Relaxed structures from a DFT study of the gas-phase oxygen transfer Rh(C2H4)2(acac) + N2O → RhO(C2H4)2(acac) + N2; acac: acetylacetonate

They can include metastable forms and fragments. Learned potentials proposed many of the starting structures.

A free molecule (9 C, 15 H, 3 O and 1 Rh atoms, triplet), relaxed in ωB97X-D3(BJ):
28
pbc="F F F"
Rh -0.726 -1.286 0.149
C -0.995 -2.061 -1.92
H -1.577 -2.983 -1.838
H -1.452 -1.236 -2.473
C 0.359 -2.052 -1.631
H 0.994 -1.221 -1.953
H 0.87 -2.964 -1.311
C -2.839 -0.722 0.56
H -3.109 -0.031 -0.244
H -3.408 -1.653 0.623
C -2.059 -0.297 1.623
H -1.704 0.736 1.677
H -1.995 -0.887 2.541
C 2.978 0.523 1.938
H 3.489 1.485 1.791
H 2.697 0.416 2.997
H 3.669 -0.3 1.7
C 1.734 0.38 1.086
O 1.117 -0.706 1.205
C 1.367 1.46 0.236
H 2.012 2.339 0.247
C 0.259 1.498 -0.613
C 0.018 2.732 -1.453
H -0.001 2.443 -2.516
H -0.974 3.143 -1.21
H 0.781 3.505 -1.299
O -0.616 0.579 -0.775
O -0.888 -2.837 0.864

A free molecule (9 C, 15 H, 3 O and 1 Rh atoms, singlet), relaxed in ωB97X-D3(BJ):
28
pbc="F F F"
Rh -0.363 -1.327 0.577
C -0.613 -2.786 -1.069
H -1.012 -3.701 -0.624
H -1.241 -2.281 -1.808
C 0.734 -2.476 -0.959
H 1.188 -1.724 -1.61
H 1.418 -3.138 -0.421
C -2.518 -0.975 1.068
H -2.968 -0.652 0.126
H -2.887 -1.91 1.498
C -1.755 -0.104 1.823
H -1.59 0.927 1.496
H -1.505 -0.335 2.862
C 2.819 1.744 1.357
H 2.973 2.768 0.992
H 2.681 1.755 2.449
H 3.72 1.145 1.15
C 1.627 1.064 0.716
O 1.354 -0.081 1.152
C 0.932 1.749 -0.318
H 1.291 2.743 -0.583
C -0.127 1.232 -1.07
C -0.701 2.061 -2.198
H -0.603 1.499 -3.14
H -1.777 2.213 -2.02
H -0.207 3.036 -2.302
O -0.689 0.094 -0.92
O -0.181 -2.54 1.777
